hexagonal La₂O₃, Cu atom occupying a La lattice site (Cu_La), charge -1, spin 1/2, about Cs symmetry, nucleus: La with 7 O at 2.35 to 2.77 Å, 3.31 Å from the atom with the most spin, mean of 2 alike; HSE (remark: hardly checked against measurements for such a metal; the isotropic part lacks core polarization); principal ¹³⁹La hyperfine value (smallest in size) -3.33 MHz; principal ¹³⁹La hyperfine value (middle in size) -5.29 MHz; principal ¹³⁹La hyperfine value (largest in size) -5.93 MHz
the gas-phase protolysis Ti(CH3CH(CH3)O)4 + HI → Ti(CH3CH(CH3)O)3I + CH3CH(CH3)OH; transition-state theory with Eckart tunneling on ωB97M-V//ωB97X-D3(BJ) (remark: this method missed its lab check on rates; overstated, as the saddle lies below the reactants; another path may be far faster); log10 of the reaction probability per collision (100 °C, high-pressure limit) -1.1; log10 of the reaction probability per collision (200 °C, high-pressure limit) -1.8; log10 of the reaction probability per collision (300 °C, high-pressure limit) -2.3; log10 of the reaction probability per collision (400 °C, high-pressure limit) -2.6
hydroxylated α-cristobalite SiO₂(101) (single silanols, 4.9 OH/nm²), band of the bend of OH bonded to Si (mixed with the Si-O stretch of OH bonded to Si; motion of the slab's own bonds; the higher in wavenumber of 2 such; one mode per cell) at the reacting site before the step O-HfCl3* + Me2NNH2 → O-HfCl2(NHNMe2)* + HCl (earlier: HfCl4 binds at O-H and loses Cl as HCl), A_cell = 1.6 nm²; GGA-PBEsol (remark: not checked against measurements); infrared intensity (per cell, field normal to the surface) 1.5 km/mol
[Hg(C₂H₄NO₂)(OH)(H₂O)] in water, distorted seesaw, singlet, ligand bound by 1 amine N and 1 carboxyl O; ligand, in any protonation state: glycinate; ωB97M-V/SMD//B3LYP-D4 with no outer waters; intrinsic atomic orbital charge on Hg 1.34 e; intrinsic atomic orbital charge on the glycinate ligand -0.70 e; intrinsic atomic orbital charge on the hydroxide ligand -0.66 e; intrinsic atomic orbital charge on the water ligand 0.01 e; intrinsic atomic orbital charge on the most positive H 0.419 e
wurtzite Al₀.₆₇Sc₀.₃₃N(0001) capacitor with short-circuited Pt(111) electrodes, 8 cation planes, zigzag-chain ordering, coherently strained fcc Pt, abrupt single-domain, Ru-substituted first electrode plane at the top interface, P toward the top interface; LDA on r2SCAN+rVV10 geometries (remark: not checked against measurements); out-of-plane electric field in the film (negative if it opposes the polarization) 0.0 MV/cm
ZrO₂ (polar orthorhombic, No. 29) doped with Ge and Ce on 3.12% and 3.12% of the cation sites respectively, mechanically free, single Zr₃₀GeCeO₆₄ SQS, monodomain, long axis as 1, polarization as 3, sign of P taken from the fluorite reference; HSE (remark: not checked against measurements); elastic constant C44 82 GPa; elastic constant C55 68 GPa; elastic constant C66 106 GPa
HCl + Al(OH)₂(PH₂)(H₂O) → PH₃ + AlCl(OH)₂(H₂O) (in water), 1 molar in pure water, molecules treated as undissociated, explicit solvent omitted; ωB97M-V/SMD//B3LYP-D4 (remark: checked against only a few measurements); Gibbs energy of reaction at 25 °C -132.5 kJ/mol; electronic energy of reaction -130.8 kJ/mol
a shorted capacitor of tetragonal (P4mm) PbZr0.5Ti0.5O3 (001) between V(001) electrodes, 16 cation planes thick, ending in (Zr,Ti)O2 below and PbO above, ordered alloy, bcc V strained to fit the film, single domain, polarized away from the top interface; LDA on r2SCAN+rVV10 geometries (remark: not checked against measurements; the electrode is strained by up to 5.3%; an interface reacted; carriers spilled into the film in r2SCAN+rVV10, so barriers and fields reflect a pinned band edge, not the interface); out-of-plane electric field in the film (negative if it opposes the polarization) -4.1 MV/cm
bare W(110), C atom (bonded to H, 2 C and Ru, and to W of the surface) of intact adsorbed (benzene)(1,3-cyclohexadiene)ruthenium, coverage 0.88 per nm²; PBEsol ΔSCF on r2SCAN+rVV10 geometries (remark: not checked against measurements; partly dissociated, with a bond stretched by over 18%); core-level C 1s binding-energy shift (relative to C bonded to H, 2 C and Ru in gaseous Ru(C6H6)(chd), a mean over 6 such atoms, after adding the adsorbate-free surface's work function) -0.91 eV
ordered Hf₀.₅Zr₀.₅O₂ (No. 7), La–F complex (La_Hf–F_O), polar orthorhombic phase, Hf and Zr in alternate (001) planes, charge -2, on the O site with 2 Zr at 2.04 to 2.16 Å and 1 Hf at 2.13 Å, atom: Zr with 6 O at 2.10 to 2.54 Å and 1 F at 2.17 Å, 2.2 Å from the defect; r2SCAN ΔSCF (remark: such values missed their lab check, which had only other elements); core-level Zr 3d binding-energy shift (relative to the perfect crystal) -1.96 eV; initial-state part of the Zr 3d shift (relative to the perfect crystal) -1.04 eV; final-state (screening) part of the Zr 3d shift (relative to the perfect crystal) -0.92 eV
wurtzite AlN, B–B complex (B_Al–B_Al), charge -1, spin 1/2, about C1 symmetry, nucleus: Al with 4 N at 1.88 to 2.01 Å, 3.18 Å from the atom with the most spin; PBEsol on HSE06 geometries (remark: this charge is never the stable one); quadrupole coupling eQVzz/h of ²⁷Al 7.85 MHz; net spin on the atom (in its Voronoi cell) 0.023 electrons
amorphous ternary oxide containing indium and zinc in a mole ratio of 1 to 2, Zn atom (bonded to 4 O; 3.36 Å from the defect) at an O vacancy (charge 0; the missing O was bonded to 2 In and 1 Zn; nearest metals In at 1.6 Å, Zn at 1.6 Å, In at 2.1 Å, Zn at 2.9 Å and Zn at 3.2 Å); HSE06 on r2SCAN geometries (remark: such values missed their lab check; a learned potential made the glass); quadrupole coupling C_Q of ⁶⁷Zn 20.5 MHz